We ran rev-vdW-DF2 on NH3* dissociation to NH2* + H* on CO/Mo(110) with 12.5 CO species/nm² (1.12 nm² cell) (remark: this method missed its lab check on clean surfaces' barriers; the products may have a lower form, or attract) and found that its E_TS − E(separately adsorbed products) is 0.87 eV.